Simulation summary

Within DFT-r2SCAN, the neutral H self-interstitial (H$_{\mathrm{i}}$) in tetragonal RbMgH$_{2}$F (No. 123) (40 atoms per supercell, pure elements as reference) is found to have a formation energy of 2.89 eV.
monoclinic BaInGa$_{2}$Ge (1 0 0) (No. 5) (7.2 Å slab) was studied in AM05 (remark: doubtful: it includes the strain energy of another functional's geometry), where its E$_{surf}$ equals 0.51 J m-2.
monoclinic NaO$_{2}$Br (0 1 0) (No. 14) (17.0 Å slab) was studied in WC, where its E$_{vac}$ − E$_{VBM}$ equals 4.22 eV.
A neutral Nb vacancy (V$_{\mathrm{Nb}}$) in monoclinic LaNb$_{2}$Ni$_{9}$ (No. 12) (simulation box of 36 atoms) was studied in DFT-r2SCAN, where its average outward displacement of the defect's nearest neighbors equals -0.008 Å and its maximum host-atom displacement equals 0.276 Å.